Simulation summary

CrSb, (10-10) film, about 10 Å thick | PBEsol | D(E) averaged from about 0.2 eV below to about 0.2 eV above EF: 0.410 states/eV per atom | electron spin polarization in an energy window around EF: 59.24 % | largest atomic spin magnetic moment: 3.732 μ_B
HfZr [P-6m2], (11-20) surface, 9.5 Å film | PBE (remark: doubtful) | D(E) averaged from about 0.2 eV below to about 0.2 eV above EF: 0.879 states/eV per atom
WC-type TaN (112̄0) surface, film thickness 5.9 Å | PBE | D(E) averaged from about 0.2 eV below to about 0.2 eV above EF: 0.568 states/eV per atom
ZrMoN₂ (112̄0) surface [P6̄m2], film thickness 7.5 Å | LDA | D(E) averaged from about 0.2 eV below to about 0.2 eV above EF: 0.722 states/eV per atom
Th₂Al (101) surface [I4/mcm], film thickness 9.0 Å | r2SCAN+SOC | D(E) averaged from about 0.2 eV below to about 0.2 eV above EF: 1.101 states/eV per atom
WMo, (001) surface slab, roughly 13 Å in thickness, corresponding to a {110} face of the cubic parent | PBEsol (remark: doubtful: the average over energy may be far from the value at the Fermi level itself, and can even change the other way) | D(E) averaged from about 0.2 eV below to about 0.2 eV above EF: 0.670 states/eV per atom
WMoSi4, (100) film, about 8 Å thick ({001} on the underlying tetragonal axes), with As for the outermost Si | PBE | D(E) averaged from about 0.2 eV below to about 0.2 eV above EF: 0.738 states/eV per atom
NbH, (001) film, about 8 Å thick, with Br for the outermost H | optB88-vdW | D(E) averaged from about 0.2 eV below to about 0.2 eV above EF: 1.062 states/eV per atom
Ag₂CuSn (100) surface [Pmn2₁], film thickness 4.7 Å | PBEsol | D(E) averaged from about 0.2 eV below to about 0.2 eV above EF: 0.540 states/eV per atom
Hf₂CO (101̄0) surface [R3̄m], film thickness 3.8 Å | PBE | D(E) averaged from about 0.2 eV below to about 0.2 eV above EF: 0.465 states/eV per atom
Cu2Zn [Cmcm], (001) surface, 7.4 Å film | PBEsol (remark: doubtful) | D(E) averaged from about 0.2 eV below to about 0.2 eV above EF: 0.299 states/eV per atom
W₃Ge₂Si₄ (110) surface [C2/m], film thickness 7.6 Å | LDA | D(E) averaged from about 0.2 eV below to about 0.2 eV above EF: 0.471 states/eV per atom
HfZr₂CN₂ (101̄0) surface [P3̄m1], film thickness 8.4 Å | PBEsol | D(E) averaged from about 0.2 eV below to about 0.2 eV above EF: 0.341 states/eV per atom
ZrVS₂Se₂ [Pm], two-dimensional crystal, 2 layers thick | vdW-DF-C09 | D(E) averaged from about 0.2 eV below to about 0.2 eV above EF: 0.518 states/eV per atom | electron spin polarization in an energy window around EF: 78.39 % | largest atomic spin magnetic moment: 1.186 μ_B
NiFe (101̄0) surface [R3̄m], film thickness 5.7 Å | PBEsol | D(E) averaged from about 0.2 eV below to about 0.2 eV above EF: 1.138 states/eV per atom | electron spin polarization in an energy window around EF: -71.16 % | largest atomic spin magnetic moment: 2.851 μ_B
rock-salt HfC (001) surface [Fm3̄m], film thickness 9.3 Å | PBE | D(E) averaged from about 0.2 eV below to about 0.2 eV above EF: 0.153 states/eV per atom
In₃Te₄ [R3̄m], two-dimensional crystal, 2 layers thick | PBE+D3(BJ) | D(E) averaged from about 0.2 eV below to about 0.2 eV above EF: 0.221 states/eV per atom
TiMoC [P3m1] | optB86b-vdW | D(E) averaged from about 0.2 eV below to about 0.2 eV above EF: 0.635 states/eV per atom | mean Fermi velocity ⟨vF⟩: 2.080 10⁵ m/s
CuSe [Pmmn], two-dimensional crystal, 2 layers thick | PBE+D3(BJ) | D(E) averaged from about 0.2 eV below to about 0.2 eV above EF: 0.424 states/eV per atom
2H-TaS2 [P63/mmc], sheet, 5 layers | SCAN | D(E) averaged from about 0.2 eV below to about 0.2 eV above EF: 0.719 states/eV per atom
VTaTe4 [P2/m], sheet, 2 layers | LDA (VWN) | D(E) averaged from about 0.2 eV below to about 0.2 eV above EF: 0.696 states/eV per atom | electron spin polarization in an energy window around EF: -1.52 % | largest atomic spin magnetic moment: 0.802 μ_B
LaSi (100) surface [Cmcm], film thickness 4.6 Å | PBE (remark: doubtful) | D(E) averaged from about 0.2 eV below to about 0.2 eV above EF: 0.607 states/eV per atom
MnFe₃ (112̄0) surface [P6̄m2], film thickness 4.9 Å | PBEsol (remark: doubtful: the cells may differ in a second way, such as a distortion that only some of them made, so their differences needn't come from the stated change) | D(E) averaged from about 0.2 eV below to about 0.2 eV above EF: 1.894 states/eV per atom
IrPtGeSi (110) surface [Pmc2₁], film thickness 9.3 Å | LDA | D(E) averaged from about 0.2 eV below to about 0.2 eV above EF: 0.446 states/eV per atom